Calculated properties

rev-vdW-DF2 run on AlCpI2 adsorbed on Al/Rh-terminated RhAl(110) (remark: some starts fell apart, so it may be short-lived) finished: length of the longest Al-I bond within the adsorbed species = 2.64 angstrom
rev-vdW-DF2 run on AlClI2 adsorbed on Al/Ni-terminated NiAl(110) (remark: a pose with a barely broken bond is lower; some starts fell apart, so it may be short-lived) finished: length of the longest Al-I bond within the adsorbed species = 2.69 angstrom